Calculated properties

Formula & Symmetry & System & Method & Remark & Result \\
\hline
amorphous SiO2 with 4.1 OH per nm² & - & gain peak (mostly the Si-H stretch of SiH3 bonded to O; the 3rd highest in wavenumber of 3 such) in the infrared difference spectrum (after less before, reacting groups only, field normal to the surface, 20 cm-1 line width) of the step O-H* + SiH3(NiPr2) → O-SiH3* + HNiPr2, 1.5 nm² cell & r2SCAN+rVV10 & such values missed their lab check in r2SCAN+rVV10; one small patch, and a learned potential made the glass; the product may have lower forms & harm. freq. 2169 cm-1 \\
gaseous RuCl2⁻ & - & quartet, anion of: ruthenium dichloride & ωB97X-D3(BJ) & - & harmonic frequency 1 of 4 (lowest to highest) 79 cm-1; harmonic frequency 2 of 4 (lowest to highest) 80 cm-1; harmonic frequency 3 of 4 (lowest to highest) 287 cm-1; harmonic frequency 4 of 4 (lowest to highest) 346 cm-1 \\
Si(110) surface with all other sites capped by H & - & band of the rock of PH2 bonded to Si (one mode per cell) at the reacting site after the step PH3(g) → PH2* + H* (at two bonded surface atoms (bare Si and bare Si)), computational cell 1.3 nm² in area & rev-vdW-DF2 & the product may have lower forms & harm. freq. 665 cm-1 \\
otherwise H-terminated 4H-SiC(11-20) & - & band of the Si-H stretch of SiH bonded to three C (the higher in wavenumber of 2 such; 2 modes per cell) at the reacting site after the step SiH4(g) → SiH3* + H* (at two bonded surface atoms (bare Si and bare C)), computational cell 1.1 nm² in area & rev-vdW-DF2 & the product may have lower forms & intensity-weighted mean harmonic frequency 2159 cm-1 \\
corundum (Al2O3) & - & nearest-neighbor H_i–O_i pair, charge +1, C1 symmetry, local vibrational mode: the 3rd highest of 4, a bend or wag of H across its bond to O & r²SCAN & - & harm. freq. 1219 cm-1; ω_harm (80-site cell, 1 k-point) 1220 cm-1; harmonic vibrational frequency of the deuterated defect (H → D) 920 cm-1; harmonic wavenumber after ¹⁶O → ¹⁸O isotopic substitution of one oxygen atom 1.05 Å from the defect's hydrogen 1216 cm-1 \\
gaseous AlH(SH)⁺ & - & singlet, cation of: hydrido(sulfanyl)aluminium & ωB97X-D3(BJ) & - & harmonic frequency 1 of 6 (lowest to highest) 376 cm-1; harmonic frequency 2 of 6 (lowest to highest) 407 cm-1; harmonic frequency 3 of 6 (lowest to highest) 578 cm-1; harmonic frequency 4 of 6 (lowest to highest) 685 cm-1; harmonic frequency 5 of 6 (lowest to highest) 2100 cm-1; harmonic frequency 6 of 6 (lowest to highest) 2681 cm-1 \\
monoclinic HfO2 & P21/c & nearest-neighbor Nb_Hf–N_i pair, charge +2, C1 symmetry, local vibrational mode: the only one & RPBE at r2SCAN's lattice & its lab check passed, but had no case like this & harm. freq. 875 cm-1 \\
bixbyite In2O3 & - & nearest-neighbor C_O–N_O pair, charge +3, C1 symmetry, local vibrational mode: the 7th highest of 7, in a phonon gap & r²SCAN & its lab check passed, but had no case like this & harm. freq. 276 cm-1; harmonic frequency ω with nitrogen-15 substituted for the defect's nitrogen-14 atom 274 cm-1; harmonic vibrational wavenumber after ¹²C → ¹³C isotopic substitution of the defect's C 275 cm-1 \\